Crystal, System, Functional, Remark, Fermi level above the 4H-SiC VBM at which charge states +1 and 0 have equal formation energy [eV]
O_i near the SiO2/4H-SiC(1-100) interface, "0.0 Å into 4H-SiC from interface 2, bonded to 1 C + 1 Si at charge +1 and to 2 Si at charge -2", DFT-r2SCAN, one site in one model; one charge is only metastable; the same calculation in HSE06 missed its lab check, -0.17